Relaxed structures from a DFT study of SiH2I2 adsorbed on Si-terminated CoSi2(111) precovered with 1.8 PF3 per nm²

They can include metastable forms and reference structures, such as a clean host or a free molecule. Learned potentials proposed many of the starting structures, and made any amorphous part.

A slab (Co36F6H2I2P2Si73), relaxed in rev-vdW-DF2 with the first 54 atoms held:
121
Lattice="11.3475 0 0 -5.6737 9.8272 0 0 0 30" pbc="T T F"
Si 0 2.184 6
Si 3.783 2.184 6
Si 7.565 2.184 6
Si -1.891 5.46 6
Si 1.891 5.46 6
Si 5.674 5.46 6
Si -3.782 8.735 6
Si 0 8.735 6
Si 3.783 8.735 6
Co 1.891 1.092 6.772
Co 5.674 1.092 6.772
Co 9.456 1.092 6.772
Co 0 4.368 6.772
Co 3.783 4.368 6.772
Co 7.565 4.368 6.772
Co -1.891 7.643 6.772
Co 1.891 7.643 6.772
Co 5.674 7.643 6.772
Si 0 0 7.544
Si 3.783 0 7.544
Si 7.565 0 7.544
Si -1.891 3.276 7.544
Si 1.891 3.276 7.544
Si 5.674 3.276 7.544
Si -3.783 6.552 7.544
Si 0 6.552 7.544
Si 3.783 6.552 7.544
Si 1.891 1.092 9.088
Si 5.674 1.092 9.088
Si 9.456 1.092 9.088
Si 0 4.368 9.088
Si 3.783 4.368 9.088
Si 7.565 4.368 9.088
Si -1.891 7.643 9.088
Si 1.891 7.643 9.088
Si 5.674 7.643 9.088
Co 0 0 9.861
Co 3.783 0 9.861
Co 7.565 0 9.861
Co -1.891 3.276 9.861
Co 1.891 3.276 9.861
Co 5.674 3.276 9.861
Co -3.783 6.552 9.861
Co 0 6.552 9.861
Co 3.783 6.552 9.861
Si 0 2.184 10.633
Si 3.783 2.184 10.633
Si 7.565 2.184 10.633
Si -1.891 5.46 10.633
Si 1.891 5.46 10.633
Si 5.674 5.46 10.633
Si -3.782 8.735 10.633
Si 0 8.735 10.633
Si 3.783 8.735 10.633
Si 3.794 0.018 12.187
Si -1.877 3.268 12.173
Si 1.883 3.259 12.187
Si 5.705 3.258 12.186
Si 0.033 6.532 12.188
Si 7.556 6.532 12.187
Si 3.793 6.567 12.187
Si -5.661 9.82 12.173
Si 1.905 9.819 12.173
Co -1.878 5.452 12.916
Co -3.773 8.73 12.916
Co 0.014 8.728 12.915
Co -0.014 2.162 12.966
Co 3.792 2.211 12.963
Co 7.604 2.161 12.957
Co 1.929 5.438 12.963
Co 5.655 5.438 12.963
Co 3.795 8.758 12.966
Si 1.899 1.086 13.7
Si 5.684 1.087 13.684
Si 0.007 4.362 13.698
Si 7.574 4.362 13.685
Si -1.885 7.64 13.674
Si 1.9 7.64 13.698
Si 5.683 7.64 13.7
Si 9.463 1.088 13.761
Si 3.787 4.365 13.788
Si -1.891 5.486 15.206
Si -3.762 8.724 15.204
Si -0.022 8.722 15.206
Si -0.051 2.154 15.269
Si 3.781 2.209 15.276
Si 7.62 2.152 15.258
Si 1.91 5.449 15.277
Si 5.651 5.448 15.276
Si 3.784 8.794 15.269
Co 1.891 1.093 16.001
Co 5.676 1.097 15.974
Co -0.002 4.37 15.997
Co 7.562 4.364 15.974
Co -1.895 7.646 15.987
Co 1.889 7.645 15.997
Co 5.674 7.642 16.002
Co 9.456 1.092 16.401
Co 3.778 4.37 16.398
Si 5.762 3.225 16.642
Si 1.795 3.224 16.653
Si -1.897 3.396 16.668
Si -3.773 6.551 16.664
Si -0.015 6.56 16.678
Si 3.78 6.66 16.653
Si -5.574 9.77 16.68
Si -1.886 9.82 16.663
Si 1.784 9.772 16.668
P 9.445 1.098 18.464
P 3.774 4.369 18.465
H -3.665 8.697 19.085
F -0.725 1.785 19.274
F 8.256 1.782 19.264
F 3.776 2.999 19.261
F 2.592 5.052 19.266
F 4.961 5.05 19.263
F 3.768 9.561 19.274
I -2.691 5.753 20.034
I -0.616 9.255 20.046
Si -2.832 8.203 20.217
H -3.406 8.538 21.545

A slab (Co36F6H2I2P2Si73), relaxed in rev-vdW-DF2 with the first 54 atoms held:
121
Lattice="11.3475 0 0 -5.6737 9.8272 0 0 0 30" pbc="T T F"
Si 0 2.184 6
Si 3.783 2.184 6
Si 7.565 2.184 6
Si -1.891 5.46 6
Si 1.891 5.46 6
Si 5.674 5.46 6
Si -3.782 8.735 6
Si 0 8.735 6
Si 3.783 8.735 6
Co 1.891 1.092 6.772
Co 5.674 1.092 6.772
Co 9.456 1.092 6.772
Co 0 4.368 6.772
Co 3.783 4.368 6.772
Co 7.565 4.368 6.772
Co -1.891 7.643 6.772
Co 1.891 7.643 6.772
Co 5.674 7.643 6.772
Si 0 0 7.544
Si 3.783 0 7.544
Si 7.565 0 7.544
Si -1.891 3.276 7.544
Si 1.891 3.276 7.544
Si 5.674 3.276 7.544
Si -3.783 6.552 7.544
Si 0 6.552 7.544
Si 3.783 6.552 7.544
Si 1.891 1.092 9.088
Si 5.674 1.092 9.088
Si 9.456 1.092 9.088
Si 0 4.368 9.088
Si 3.783 4.368 9.088
Si 7.565 4.368 9.088
Si -1.891 7.643 9.088
Si 1.891 7.643 9.088
Si 5.674 7.643 9.088
Co 0 0 9.861
Co 3.783 0 9.861
Co 7.565 0 9.861
Co -1.891 3.276 9.861
Co 1.891 3.276 9.861
Co 5.674 3.276 9.861
Co -3.783 6.552 9.861
Co 0 6.552 9.861
Co 3.783 6.552 9.861
Si 0 2.184 10.633
Si 3.783 2.184 10.633
Si 7.565 2.184 10.633
Si -1.891 5.46 10.633
Si 1.891 5.46 10.633
Si 5.674 5.46 10.633
Si -3.782 8.735 10.633
Si 0 8.735 10.633
Si 3.783 8.735 10.633
Si -1.858 3.257 12.188
Si 1.903 3.292 12.186
Si 5.665 3.255 12.187
Si 0.013 6.545 12.173
Si 3.795 6.542 12.173
Si -3.771 6.569 12.187
Si -1.861 9.809 12.186
Si 1.906 9.818 12.174
Si 5.666 9.809 12.186
Co 7.579 2.175 12.916
Co -1.879 5.453 12.916
Co 5.684 5.452 12.916
Co 0.039 2.163 12.961
Co 3.765 2.161 12.963
Co 1.902 5.483 12.965
Co 0.039 8.715 12.959
Co 3.77 8.709 12.965
Co -3.774 8.762 12.964
Si 5.683 1.086 13.691
Si 9.464 1.085 13.691
Si 0.007 4.364 13.698
Si 3.79 4.364 13.696
Si 7.572 4.363 13.675
Si -1.882 7.639 13.687
Si 5.682 7.636 13.702
Si 1.897 1.089 13.788
Si 1.897 7.64 13.761
Si 7.567 2.208 15.206
Si -1.916 5.447 15.206
Si 5.694 5.445 15.205
Si 0.02 2.171 15.274
Si 3.761 2.173 15.276
Si 1.889 5.52 15.268
Si 0.053 8.706 15.26
Si 3.734 8.7 15.268
Si -3.784 8.761 15.278
Co 5.672 1.091 15.986
Co 9.458 1.087 15.985
Co -0.006 4.367 15.998
Co 3.777 4.369 15.993
Co 7.562 4.367 15.988
Co -1.89 7.648 15.976
Co 5.676 7.64 16.005
Co 1.888 1.096 16.398
Co 1.889 7.644 16.401
Si 1.887 3.386 16.649
Si -1.804 9.776 16.646
Si 7.562 0.12 16.667
Si 5.678 3.28 16.661
Si 9.44 3.278 16.674
Si -3.777 6.541 16.671
Si -0.108 6.495 16.668
Si 3.882 6.493 16.682
Si 5.579 9.774 16.653
P 1.885 1.113 18.465
P 1.871 7.648 18.464
F 0.701 1.8 19.262
F 3.072 1.801 19.259
H 5.904 4.671 19.309
F 1.886 6.285 19.273
F 0.672 8.317 19.261
F 3.039 8.352 19.278
F -3.786 9.577 19.272
I 7.882 2.195 20.04
I -2.648 6.164 19.968
Si 6.966 4.454 20.332
H 6.462 4.589 21.723

A slab (Co36F6H2I2P2Si73), relaxed in rev-vdW-DF2 with the first 54 atoms held:
121
Lattice="11.3475 0 0 -5.6737 9.8272 0 0 0 30" pbc="T T F"
Si 0 2.184 6
Si 3.783 2.184 6
Si 7.565 2.184 6
Si -1.891 5.46 6
Si 1.891 5.46 6
Si 5.674 5.46 6
Si -3.782 8.735 6
Si 0 8.735 6
Si 3.783 8.735 6
Co 1.891 1.092 6.772
Co 5.674 1.092 6.772
Co 9.456 1.092 6.772
Co 0 4.368 6.772
Co 3.783 4.368 6.772
Co 7.565 4.368 6.772
Co -1.891 7.643 6.772
Co 1.891 7.643 6.772
Co 5.674 7.643 6.772
Si 0 0 7.544
Si 3.783 0 7.544
Si 7.565 0 7.544
Si -1.891 3.276 7.544
Si 1.891 3.276 7.544
Si 5.674 3.276 7.544
Si -3.783 6.552 7.544
Si 0 6.552 7.544
Si 3.783 6.552 7.544
Si 1.891 1.092 9.088
Si 5.674 1.092 9.088
Si 9.456 1.092 9.088
Si 0 4.368 9.088
Si 3.783 4.368 9.088
Si 7.565 4.368 9.088
Si -1.891 7.643 9.088
Si 1.891 7.643 9.088
Si 5.674 7.643 9.088
Co 0 0 9.861
Co 3.783 0 9.861
Co 7.565 0 9.861
Co -1.891 3.276 9.861
Co 1.891 3.276 9.861
Co 5.674 3.276 9.861
Co -3.783 6.552 9.861
Co 0 6.552 9.861
Co 3.783 6.552 9.861
Si 0 2.184 10.633
Si 3.783 2.184 10.633
Si 7.565 2.184 10.633
Si -1.891 5.46 10.633
Si 1.891 5.46 10.633
Si 5.674 5.46 10.633
Si -3.782 8.735 10.633
Si 0 8.735 10.633
Si 3.783 8.735 10.633
Si 0.013 0.018 12.187
Si 1.922 3.258 12.186
Si 5.686 3.268 12.173
Si 9.448 3.258 12.186
Si -3.75 6.532 12.188
Si 3.773 6.533 12.187
Si 0.011 6.567 12.186
Si -1.876 9.819 12.174
Si 1.906 9.821 12.173
Co 5.686 5.452 12.916
Co -3.768 8.728 12.916
Co 3.794 8.73 12.916
Co 0.011 2.211 12.963
Co 3.82 2.161 12.959
Co 7.55 2.163 12.965
Co -1.853 5.436 12.962
Co 1.872 5.439 12.964
Co 0.016 8.759 12.966
Si 1.901 1.087 13.691
Si 9.463 1.087 13.696
Si 3.791 4.362 13.686
Si 7.571 4.363 13.698
Si -1.881 7.64 13.692
Si 1.902 7.64 13.702
Si 5.681 7.64 13.675
Si 5.68 1.088 13.761
Si 0.006 4.364 13.788
Si 5.673 5.487 15.206
Si -3.802 8.721 15.206
Si 3.805 8.725 15.205
Si -0.002 2.208 15.276
Si 3.835 2.152 15.26
Si 7.511 2.156 15.268
Si -1.87 5.449 15.274
Si 1.869 5.449 15.278
Si 0.006 8.795 15.268
Co 1.891 1.094 15.985
Co 9.452 1.096 15.993
Co 3.779 4.364 15.976
Co 7.563 4.373 15.997
Co -1.887 7.645 15.986
Co 1.895 7.643 16.006
Co 5.673 7.646 15.988
Co 5.672 1.094 16.401
Co -0.005 4.369 16.398
Si 1.98 3.226 16.646
Si 9.359 3.224 16.649
Si 5.669 3.398 16.668
Si 3.794 6.552 16.671
Si 7.555 6.564 16.675
Si -0.001 6.66 16.653
Si -1.997 9.77 16.667
Si 1.992 9.771 16.682
Si 5.672 9.822 16.661
P 5.659 1.108 18.464
P -0.02 4.362 18.465
F 4.48 1.811 19.261
F 6.846 1.777 19.273
F -0.021 2.991 19.259
F -1.207 5.044 19.262
F 1.162 5.042 19.271
H 4.532 8.912 19.308
F -0.04 9.572 19.278
I 4.709 5.749 19.971
I -3.673 8.513 20.043
Si 5.269 8.12 20.332
H 4.89 8.481 21.722

A slab (Co36F6H2I2P2Si73), relaxed in rev-vdW-DF2 with the first 54 atoms held:
121
Lattice="11.3475 0 0 -5.6737 9.8272 0 0 0 30" pbc="T T F"
Si 0 2.184 6
Si 3.783 2.184 6
Si 7.565 2.184 6
Si -1.891 5.46 6
Si 1.891 5.46 6
Si 5.674 5.46 6
Si -3.782 8.735 6
Si 0 8.735 6
Si 3.783 8.735 6
Co 1.891 1.092 6.772
Co 5.674 1.092 6.772
Co 9.456 1.092 6.772
Co 0 4.368 6.772
Co 3.783 4.368 6.772
Co 7.565 4.368 6.772
Co -1.891 7.643 6.772
Co 1.891 7.643 6.772
Co 5.674 7.643 6.772
Si 0 0 7.544
Si 3.783 0 7.544
Si 7.565 0 7.544
Si -1.891 3.276 7.544
Si 1.891 3.276 7.544
Si 5.674 3.276 7.544
Si -3.783 6.552 7.544
Si 0 6.552 7.544
Si 3.783 6.552 7.544
Si 1.891 1.092 9.088
Si 5.674 1.092 9.088
Si 9.456 1.092 9.088
Si 0 4.368 9.088
Si 3.783 4.368 9.088
Si 7.565 4.368 9.088
Si -1.891 7.643 9.088
Si 1.891 7.643 9.088
Si 5.674 7.643 9.088
Co 0 0 9.861
Co 3.783 0 9.861
Co 7.565 0 9.861
Co -1.891 3.276 9.861
Co 1.891 3.276 9.861
Co 5.674 3.276 9.861
Co -3.783 6.552 9.861
Co 0 6.552 9.861
Co 3.783 6.552 9.861
Si 0 2.184 10.633
Si 3.783 2.184 10.633
Si 7.565 2.184 10.633
Si -1.891 5.46 10.633
Si 1.891 5.46 10.633
Si 5.674 5.46 10.633
Si -3.782 8.735 10.633
Si 0 8.735 10.633
Si 3.783 8.735 10.633
Si 0.013 0.018 12.187
Si 1.922 3.258 12.186
Si 5.686 3.268 12.173
Si 9.448 3.258 12.186
Si -3.75 6.532 12.188
Si 3.773 6.533 12.187
Si 0.011 6.567 12.186
Si -1.876 9.819 12.174
Si 1.906 9.821 12.173
Co 5.686 5.452 12.916
Co -3.768 8.728 12.916
Co 3.794 8.73 12.916
Co 0.011 2.211 12.963
Co 3.82 2.161 12.959
Co 7.55 2.163 12.965
Co -1.853 5.436 12.961
Co 1.872 5.439 12.964
Co 0.016 8.759 12.965
Si 1.901 1.087 13.691
Si 9.463 1.087 13.696
Si 3.791 4.362 13.687
Si 7.571 4.363 13.698
Si -1.881 7.64 13.691
Si 1.902 7.64 13.702
Si 5.681 7.639 13.675
Si 5.68 1.088 13.761
Si 0.006 4.364 13.788
Si 5.672 5.487 15.206
Si -3.802 8.721 15.206
Si 3.805 8.725 15.205
Si -0.002 2.208 15.276
Si 3.834 2.152 15.26
Si 7.511 2.156 15.268
Si -1.87 5.449 15.274
Si 1.869 5.448 15.278
Si 0.006 8.795 15.268
Co 1.891 1.094 15.986
Co 9.452 1.096 15.993
Co 3.779 4.364 15.976
Co 7.563 4.373 15.997
Co -1.886 7.645 15.984
Co 1.895 7.643 16.005
Co 5.673 7.646 15.988
Co 5.672 1.094 16.401
Co -0.005 4.368 16.398
Si 1.98 3.226 16.646
Si 9.358 3.224 16.649
Si 5.669 3.398 16.668
Si 3.795 6.552 16.671
Si 7.555 6.564 16.674
Si -0.001 6.66 16.653
Si -1.997 9.77 16.667
Si 1.992 9.771 16.682
Si 5.672 9.821 16.661
P 5.66 1.108 18.464
P -0.022 4.363 18.465
F 4.481 1.811 19.261
F 6.847 1.777 19.273
F -0.023 2.992 19.259
F -1.208 5.046 19.261
F 1.161 5.043 19.272
H 4.588 8.924 19.327
F -0.039 9.572 19.278
I 4.694 5.753 19.968
I -3.623 8.443 20.038
Si 5.311 8.107 20.341
H 4.951 8.469 21.736

A slab (Co36F6P2Si72), relaxed in rev-vdW-DF2 with the first 54 atoms held:
116
Lattice="11.3475 0 0 -5.6737 9.8272 0 0 0 30" pbc="T T F"
Si 0 2.184 6
Si 3.783 2.184 6
Si 7.565 2.184 6
Si -1.891 5.46 6
Si 1.891 5.46 6
Si 5.674 5.46 6
Si -3.782 8.735 6
Si 0 8.735 6
Si 3.783 8.735 6
Co 1.891 1.092 6.772
Co 5.674 1.092 6.772
Co 9.456 1.092 6.772
Co 0 4.368 6.772
Co 3.783 4.368 6.772
Co 7.565 4.368 6.772
Co -1.891 7.643 6.772
Co 1.891 7.643 6.772
Co 5.674 7.643 6.772
Si 0 0 7.544
Si 3.783 0 7.544
Si 7.565 0 7.544
Si -1.891 3.276 7.544
Si 1.891 3.276 7.544
Si 5.674 3.276 7.544
Si -3.783 6.552 7.544
Si 0 6.552 7.544
Si 3.783 6.552 7.544
Si 1.891 1.092 9.088
Si 5.674 1.092 9.088
Si 9.456 1.092 9.088
Si 0 4.368 9.088
Si 3.783 4.368 9.088
Si 7.565 4.368 9.088
Si -1.891 7.643 9.088
Si 1.891 7.643 9.088
Si 5.674 7.643 9.088
Co 0 0 9.861
Co 3.783 0 9.861
Co 7.565 0 9.861
Co -1.891 3.276 9.861
Co 1.891 3.276 9.861
Co 5.674 3.276 9.861
Co -3.783 6.552 9.861
Co 0 6.552 9.861
Co 3.783 6.552 9.861
Si 0 2.184 10.633
Si 3.783 2.184 10.633
Si 7.565 2.184 10.633
Si -1.891 5.46 10.633
Si 1.891 5.46 10.633
Si 5.674 5.46 10.633
Si -3.782 8.735 10.633
Si 0 8.735 10.633
Si 3.783 8.735 10.633
Si 3.797 0.017 12.187
Si -1.879 3.268 12.174
Si 1.885 3.258 12.186
Si 5.706 3.258 12.186
Si 0.033 6.533 12.188
Si 7.558 6.531 12.187
Si 3.795 6.566 12.186
Si -5.659 9.819 12.174
Si 1.904 9.821 12.174
Co -1.877 5.452 12.916
Co -3.768 8.728 12.915
Co 0.014 8.728 12.916
Co -0.013 2.161 12.962
Co 3.795 2.21 12.962
Co 7.603 2.163 12.961
Co 1.931 5.437 12.962
Co 5.658 5.437 12.962
Co 3.796 8.759 12.962
Si 1.9 1.086 13.694
Si 5.684 1.087 13.695
Si 0.008 4.362 13.694
Si 7.575 4.362 13.694
Si -1.882 7.639 13.68
Si 1.901 7.641 13.694
Si 5.684 7.64 13.694
Si 9.463 1.088 13.761
Si 3.79 4.364 13.788
Si -1.889 5.487 15.205
Si -3.757 8.721 15.205
Si -0.022 8.721 15.205
Si -0.049 2.155 15.264
Si 3.784 2.205 15.274
Si 7.618 2.154 15.262
Si 1.913 5.448 15.273
Si 5.657 5.449 15.274
Si 3.784 8.794 15.264
Co 1.891 1.093 15.99
Co 5.675 1.093 15.991
Co 0.002 4.368 15.991
Co 7.566 4.368 15.991
Co -1.891 7.644 15.999
Co 1.892 7.643 15.991
Co 5.674 7.645 15.99
Co 9.456 1.093 16.389
Co 3.783 4.368 16.391
Si 1.799 3.224 16.644
Si 5.764 3.225 16.644
Si 3.783 6.659 16.644
Si -1.891 3.395 16.667
Si -3.776 6.558 16.672
Si -0.009 6.558 16.673
Si -5.573 9.77 16.668
Si -1.893 9.82 16.672
Si 1.789 9.769 16.667
P 9.451 1.096 18.457
P 3.781 4.37 18.46
F -0.713 1.78 19.254
F 8.266 1.781 19.251
F 3.783 3 19.251
F 2.598 5.053 19.255
F 4.968 5.053 19.252
F 3.777 9.556 19.254
